DFT results

A (100)-oriented surface of orthorhombic Zr₂RhIrGeTe (space group Pmm2, no. 25) was studied in r2SCAN, where its valence band maximum below the vacuum level equals 3.55 eV.
Within r²SCAN+rVV10, vacancy-ordered double perovskite rubidium hexachlorotitanate(IV) is found to have a modulus of rigidity of 10 GPa and a Young's modulus of elasticity of 26 GPa.
Within r²SCAN+rVV10, a (111)-oriented surface of orthorhombic Cs₂GeCl₂F₂ (space group Pnma, no. 62) is found to have a specific surface energy of 0.27 J m-2.
chalcopyrite ZnSiP2 (space group I-42d) was studied in HSE06, where its density of states effective mass of holes calculated with the HSE06 hybrid functional equals 0.51 m0, its electron density-of-states effective mass (HSE06) equals 0.44 m0, its hole Fermi surface complexity factor (HSE06) equals 1.1, its hole mass mh along the lowest-mass direction with the HSE06 hybrid functional equals 0.43 m0, its largest principal hole effective mass (HSE06) equals 0.50 m0 and its minimum same-k energy spacing between the topmost valence band and the next near the valence band maximum in HSE06 equals 0.08 eV.